Formula	Space group	Case	Functional	Result
InAs (indium(III) arsenide)	-	-1% [111] uniaxial strain	PBEsol	lowest optical phonon frequency at Γ (imaginary shown as negative) 210.6 cm-1
Ge3N4	I-43d	-	HSE06	calculated band gap 3.07 eV
NbSe2 (niobium(IV) selenide)	-	two-dimensional crystal, uniaxial strain ε_yy = +1%, y in-plane and ⊥ shortest lattice vector	GFN1-xTB (tight binding)	lowest optical phonon frequency at Γ (imaginary shown as negative) 103.1 cm-1
Ti2NbVO8	Immm, no. 71	biaxially strained by -2.4% in the (010) plane	PBEsol	net magnetic moment μ 0.16 Bohr magnetons per atom